Calculated properties

Compound  Case  Method  Remark  out-of-plane IR intensity per cell [km/mol]
SiO$_{2}$(101) (α-cristobalite, 4.9 single silanols/nm²)  band of the torsion of OH bonded to Si (one mode per cell) at the reacting site before the step O-HfCl3* + H2Se → O-HfCl2(SeH)* + HCl (earlier: HfCl4 binds at O-H and loses Cl as HCl), cell covering 1.6 square nanometres  DFT (PBEsol)  not checked against measurements  4.6
otherwise H-covered Si(001)-2×1  band of the antisymmetric deformation of SiH3 bonded to C (2 modes per cell) at the reacting site after the step Si2H6(g) → SiH3* + SiH3* (at the two atoms of one dimer (bare Si and bare C)), 2.4 nm² cell  DFT (PBEsol)  not checked against measurements; the product may have lower forms  7.0